Simulation summary

LuIn2GaO6 [No. 146]; DFT-PBE; stiffness matrix element C44: 61.38 GPa; VRH Poisson's ratio: 0.322; speed of sound (longitudinal, polycrystalline): 5.710 km/s; polycrystalline transverse sound velocity: 2.927 km/s; Debye temperature (elastic): 419.7 K
Ni3Co3Al2 [No. 187]; SevenNet-l3i5 (machine-learned potential); stiffness matrix element C44: 55.08 GPa
GaAl2B2N5 [No. 160]; PET-OMat-S (machine-learned potential); stiffness matrix element C44: 115.6 GPa; VRH Poisson's ratio: 0.288; Vickers hardness (empirical model): 16.62 GPa; speed of sound (longitudinal, polycrystalline): 9.650 km/s; polycrystalline transverse sound velocity: 5.266 km/s; Debye temperature (elastic): 840.3 K
CsCl-type caesium iodide [No. 221]; MS2; stiffness matrix element C44: 5.98 GPa [expt.: C44 6.29 GPa (CsCl type, single crystal, 298 K)]